Simulation summary

According to DFT-r2SCAN, Hg2Zn5O7 (I-4m2) has a volume of 13.2 Å³/atom. According to DFT (LDA), tetragonal Co6SiSb (P4/mmm, no. 123) (-2.25% uniaxial strain parallel to [001]) has a net magnetic moment of 0.18 μB/atom.